{"compound": "tungstia", "space_group": "P2_1/c", "system": "hydrogen interstitial defect (H_{i})", "method": "r2SCAN with HSE06 band edges + a hydrogenic model with r2SCAN's band mass", "remark": "a lower state may be missing; the host's gap is unsure", "(1+/0) thermodynamic transition level above the valence band edge [eV]": 3.09, "(1+/0) thermodynamic transition level below the conduction band edge [eV]": 0.01}
{"compound": "tetragonal rutile tin(IV) oxide", "system": "carbon at the oxygen position (C_{O}), charge -1, spin 1/2, about C2v symmetry, nucleus: Sn with 6 O at 1.99 to 2.08 Å, 4.72 Å from the atom with the most spin", "method": "HSE06", "remark": "the isotropic part lacks core polarization", "isotropic ¹¹⁹Sn hyperfine coupling constant A_iso [MHz]": 38.8, "anisotropic part (A∥ − a)/2 of the ¹¹⁹Sn hyperfine interaction [MHz]": 0.74}
{"compound": "gas-phase reaction Ta(OMe)5 → TaH(OMe)4 + HCHO", "method": "ωB97M(2)//PBE0-D3(BJ)", "remark": "not checked against measurements", "reaction enthalpy ΔHr at T = 298 K [kJ/mol]": 213.8}
{"compound": "interstitial chlorine in amorphous indium gallium zinc oxide (In:Ga:Zn = 2:1:2)", "system": "at a site where it rests at charge -1 as a chloride ion, with Cl bonded to Zn at 2.45 Å, In at 2.58 Å, Zn at 2.63 Å, In at 2.76 Å, Fermi level at the conduction band minimum, against ½Cl2", "method": "HISS", "remark": "a learned potential made the glass; not checked against measurements; one site in one model", "formation energy of the defect in the -1 charge state [eV]": -0.90}
{"compound": "gadolinium-doped HfO2 in the polar Pca2_1 phase, Gd on 12.5% of cation sites with compensating V_O on 3.12% of O sites", "system": "(001) growth plane, 0% biaxial strain, disorder represented by a single quasi-random Hf28Gd4O62 supercell", "method": "LDA", "remark": "not checked against measurements", "mean strain-clamped static permittivity, electronic plus ionic": 22.4, "out-of-plane static dielectric constant at fixed strain": 24.4, "tr(ε∞)/3": 5.03, "long-axis (a) static dielectric constant, strain-clamped": 19.8, "static relative permittivity εr along the b axis at constant strain": 23.1, "static dielectric constant parallel to the polarization axis c at constant strain": 24.4}
{"compound": "ScCp2Cl adsorbed on Al/Sc-terminated Al3Sc(111)", "method": "detailed balance with unit sticking on optB88-vdW//rev-vdW-DF2", "remark": "the same calculation in rev-vdW-DF2 missed its lab check on binding energies", "desorption rate constant at 200 °C, log10(k/s⁻¹)": 2.2, "desorption rate constant at 300 °C, log10(k/s⁻¹)": 4.9, "desorption rate constant at 400 °C, log10(k/s⁻¹)": 6.7}
{"compound": "aqueous [Y(C6H5O7)(H2O)5]", "system": "dodecahedral, singlet, ligand bound by 1 alcohol OH and 2 carboxyl O, protonated at coordinated alcohol O; ligand, in any protonation state: citrate", "method": "B3LYP-D4/C-PCM with 12 explicit outer waters", "⟨r(Y–O_carboxyl)⟩ [Å]": 2.312, "mean bond length from Y to the ligand's alcohol OH [Å]": 2.532, "d_avg(Y–OH₂) [Å]": 2.410, "no. of H-bonds donated to outer H₂O": 9, "no. of H-bonds accepted from outer H₂O": 7}
{"compound": "cubic yttrium sesquioxide", "space_group": "Ia-3", "system": "vacancy on the oxygen sublattice (V_{O}), μ_tot(q = +1) = 1 μB, μ_tot(q = 0) = 0 μB", "method": "DD-r2SCAN", "remark": "the host also self-traps holes; such values missed their lab check", "luminescence band width at 0 K for capture of a hole by the defect with charge 0 [eV]": 0.48}
{"compound": "H-covered GaN(0001)", "system": "reaction SiH2(g) + H* → SiH3* (insertion in a surface bond) at a surface Ga atom, H on three top atoms in four, 1.05 nm² cell", "method": "HSE06-D3(BJ)//r2SCAN+rVV10", "remark": "not checked against measurements", "barrier height referenced to the adsorbed state [eV]": 0.46, "reverse activation barrier Ea(rev) [eV]": 1.52}
{"compound": "m-hafnium(IV) oxide", "system": "nitrogen at the oxygen position (N_{O}), threefold-coordinated O site, -1 charge state, free-carrier scattering neglected, defect concentration 1×10²⁰ cm⁻³, directionally averaged", "method": "HSE06 (partly with r2SCAN force constants) + T-matrix and Boltzmann transport", "remark": "the same calculation in r2SCAN missed its lab check on dopants that give free carriers; the defect's scattering is probably a little low; the host's anharmonic force constants fit less well than usual", "phonon thermal conductivity kph at 300 K for a Casimir length of 20 nm [W/m·K]": 5.26, "phonon thermal conductivity kph at 300 K for a Casimir length of 100 nm [W/m·K]": 8.19, "phonon thermal conductivity kph at 300 K for a Casimir length of 1000 nm [W/m·K]": 11.4}
{"compound": "amorphous oxide with a metal composition of In:Ga:Zn = 1:1:4", "system": "O atom (neighbours Ga at 1.90 Å (which has 4 O), Zn at 1.94 Å (4 O), Zn at 1.98 Å (3 O), Zn at 2.05 Å (3 O); 3.17 Å from the defect) at an O vacancy (charge 0; the missing O was bonded to 4 Zn; nearest metals Zn at 1.5 Å, Zn at 1.8 Å, Zn at 1.9 Å, Zn at 3.2 Å and Zn at 3.3 Å), 1 eV line broadening, absolute energy scale set by the measured peak of ZnO", "method": "r2SCAN with a full core hole", "remark": "such values missed their lab check; a learned potential made the glass", "leading-edge position of the O K-edge XAS at σ_abs = 0.25 Mb [eV]": 532.56, "O K-edge XAS centroid (528–548 eV) [eV]": 538.75, "position of the 1st of 4 absorption peaks at the O K edge [eV]": 534.2, "O K-edge XAS peak position (peak 2 of 4) [eV]": 536.7, "energy of the 3rd of 4 absorption maxima at the oxygen K edge [eV]": 538.6, "photon energy of the 4th of 4 absorption maxima at the oxygen K edge [eV]": 545.0}
{"compound": "amorphous InGaZnO4 generated with a cooling rate of 3 K/ps", "system": "O atom (bonded to 1 In, 1 Ga and 2 Zn; 3.17 Å from the defect) at interstitial H (charge -1; as a hydroxyl; nearest metals Ga at 2.4 Å, Zn at 2.5 Å, Zn at 2.9 Å, Zn at 2.9 Å and Ga at 3.1 Å)", "method": "HSE06 on r2SCAN geometries", "remark": "such values missed their lab check; a learned potential made the glass; metals trap two of the electrons, and in HSE06 such forms are almost never as stable as charge +1", "oxygen-17 quadrupolar coupling C_Q [MHz]": -3.35}
{"compound": "third transition state in the aqueous cleavage of the Si-N bond of Si(NH2)2-NH in the ring Si(NH2)2NH(SiH2NH)2 (a cluster model of silicon nitride) by HF2⁻", "system": "3 further explicit waters, etchant at 1 mol/L, associative path; at this point: H transfer", "method": "ωB97M-V/SMD//B3LYP-D4", "bond order (Wiberg) of the Si–N linkage to the departing fragment": 0.42, "IAO-derived charge of the silicon center [e]": 1.77, "net atomic charge of the leaving N from IAO population analysis [e]": -0.98}
{"compound": "α-quartz silicon(IV) oxide", "space_group": "P3_221", "system": "carbon at the silicon position complexed with nitrogen at the oxygen position (C_{Si}–N_{O}), charge 0, C1 symmetry, local vibrational mode: the 4th highest of 4, in a phonon gap", "method": "r2SCAN", "remark": "may lie within the host's longitudinal optical band", "kinetic energy distribution (KED) fraction for the C atom in the defect": 0.21, "fraction of the mode's kinetic energy on an O atom 1.40 Å from the defect's C (largest fraction among 3 such atoms)": 0.19, "normalised kinetic energy distribution (KED) weight of the Si atom contributing more to the mode out of 2 nearby": 0.18, "kinetic energy distribution (KED) fraction for the N atom in the defect": 0.14, "proportion of the vibrational mode's kinetic energy carried by an O neighbour 1.40 Å away from the C of the defect (2nd greatest share of 3 such neighbours)": 0.10, "mode KE fraction on one Si (1.74 Å from defect N)": 0.05}
{"compound": "gas-phase EI fragmentation pathway AlBr3(C2H4) + e⁻ → AlBr2(C2H4) + Br⁺ + 2e⁻", "method": "ωB97M-V//ωB97X-D3(BJ)", "remark": "not checked against measurements", "thermochemical onset at 0 K [eV]": 15.36}
{"compound": "otherwise H-saturated Si(001)(2×1)", "system": "reaction Cl* + H* → HCl(g) (recombinative desorption) at the two atoms of one dimer (Si-Cl and Si-H), slab model with a 2.36 nm² lateral cell", "method": "HSE06-D3(BJ)//r2SCAN+rVV10", "remark": "not checked against measurements", "reaction energy to the separated products [eV]": 3.02}